DFT (r2SCAN) predicts that Li₃Al₂H₈(BH₄) in C2 has a magnetic moment of 0.00 μB/atom.

DFT (r2SCAN) gives SrBe2Sb2 in P-3m1 a magnetic moment of 0.00 μB/atom.

r²SCAN+U gives NaSrFeF₆ in P3̄1c (remark: the magnetic order is undecided) a magnetic moment of 0.00 μB/atom.

r²SCAN+U predicts that CaMnO₂ in P2₁/m has a magnetic moment of 0.00 μB/atom.